Simulation summary

formula & space group & case & method & remark & result \\
\hline
Bi2 Fe1 O6 Sn1 (010) surface & P2$_1$/c & 9.0 Å film & PBEsol & - & largest spin moment on one atom 3.336 μB \\
Hf2MoO6 & C2/m & - & LDA & - & largest spin moment on one atom 0.999 μB \\
Hf1 Mo1 O6 Zr1 & Cm & - & PBEsol & - & largest spin moment on one atom 1.630 μB; energy of mixing from Zr2MoO6 and Hf2MoO6 in the C2/m structure 0.337 meV/atom \\
F6 Fe1 Y1 & Fm-3m & - & HSE06 & - & largest spin moment on one atom 4.298 μB \\
Cs2 F5 Mo1 O1 (100) surface & I4mm & 12.9 Å film & PBEsol & - & largest spin moment on one atom 0.505 μB \\
Cr1 La1 Se3 (010) surface & Pnma & 7.9 Å film & PBEsol & - & largest spin moment on one atom 2.839 μB \\
Mo1 O3 Y1 & Pnma & - & r²SCAN & not the ground state & largest spin moment on one atom 1.911 μB \\
Co2 Rb2 Rh1 S4 (110) surface & Fmmm & 4.9 Å film & LDA & - & largest spin moment on one atom 2.052 μB \\
Au1 Cr1 F6 & R-3 & - & LDA+U & - & largest spin moment on one atom 2.615 μB \\
YHBrI & - & neutral H vacancy in a sheet, 36-atom cell & HSE06 & doubtful: differences from other cells or methods may come from unequal k-meshes, smearings or other settings & largest spin moment on one atom 0.079 μB \\
Fe1 I1 Na1 O6 (11-20) surface & P312 & 7.5 Å film & HISS & - & largest spin moment on one atom 4.217 μB \\
CsCuF3 & P4/mbm & (100) surface, 9.7 Å film & r²SCAN & doubtful & largest spin moment on one atom 0.770 μB \\
Ga1 Rh1 Ti1 V1 & F-43m & - & TASK & - & largest spin moment on one atom 2.474 μB \\
ferrous pyrophosphate (010) surface & C2/m & 4.0 Å film & PBEsol & - & largest spin moment on one atom 3.217 μB \\
BaHo2PdO5 & P4/mbm & - & HSE06 & - & largest spin moment on one atom 3.943 μB \\
ThNp3O4Se4 & I4mm & - & PBEsol & - & largest spin moment on one atom 3.185 μB; energy of mixing from NpOSe and ThOSe in the P4/nmm structure 33.37 meV/atom \\
Fe1 Li1 O3 & R-3 & - & PBEsol & - & largest spin moment on one atom 2.100 μB \\
α-AgGaO2 & R-3m & Bi substituting for Ag, 1 in 13 & r²SCAN & doubtful: two programs disagree under PBEsol & largest spin moment on one atom 0.246 μB \\
Cl1 Fe1 O2 Sr1 & C2/m & - & r²SCAN+rVV10 & not the ground state & largest spin moment on one atom 3.922 μB \\
S8 Ta1 V2 W1 & Pmm2 & neutral antisite Ta on the vanadium sublattice (site 2 of 2), 24-atom cell & HSE06 & - & largest spin moment on one atom 1.502 μB \\
As1 Mn1 O1 Zn1 & P4/nmm & - & PBEsol & - & largest spin moment on one atom 3.526 μB \\
MnCr2O8 & P-3 & sheet, 2 layers & HISS & - & largest spin moment on one atom 2.715 μB \\
Cl1 Nd1 Te1 & P4/nmm & - & v2-sregTM & - & largest spin moment on one atom 2.853 μB \\
NiF3 & R-3 & - & PBEsol & - & largest spin moment on one atom 1.332 μB \\
Cl3 Co1 K1 (10-10) surface & P6$_3$/mmc & 5.9 Å film & HSE06 & - & largest spin moment on one atom 2.715 μB \\
CmCdO2 & P4/mmm & - & TM & - & largest spin moment on one atom 6.592 μB \\
Al1 Cr1 Ga2 O6 & R3 & - & HSE06 & - & largest spin moment on one atom 2.595 μB \\
Ni1 Rh4 Zn1 (010) surface & C2/m & 3.9 Å film & BLYP+SOC & - & largest spin moment on one atom 0.464 μB; largest orbital moment on one atom, in size 0.044 μB \\
Mn1 Ni2 Zn1 (100) surface & I4/mmm & 5.6 Å film & HSE12s & - & largest spin moment on one atom 4.382 μB \\
Cs4 O4 Rh1 (100) surface & I4/m & 17.2 Å film & WC & not the ground state & largest spin moment on one atom 1.520 μB \\
SrCaRuCuO6 & R3 & - & HSE06 & doubtful & largest spin moment on one atom 1.928 μB \\
Fe1 I4 Rb2 & P2$_1$ & - & AK13 & - & largest spin moment on one atom 3.532 μB \\